Computed values

orthorhombic Dy6Ni2Pb (Immm) by r2SCAN (remark: 4f levels left out) => theoretical band gap 0.00 eV
hexagonal LaMgAg (P-62m) by r2SCAN => formation energy -0.27 eV per atom
hexagonal aluminum monosulfide (P63/mmc) by derived from AMSET without the carriers' screening of phonons (r²SCAN's bands fitted to HSE06's, with spin-orbit coupling), and from the phonons' Boltzmann equation (r²SCAN+rVV10) => peak figure of merit with electrons at 600 K for the lattice scaled from 300 K 0.051
tetragonal Hf3Tc2Tl (P4/mmm) by the Boltzmann equation for a metal (r²SCAN, scaled by Ziman's formula, with PBEsol's spin-orbit correction) => phonon-limited resistivity at 77 K by Ziman's formula in r2SCAN, with any correction for spin-orbit coupling 4.54 μΩ cm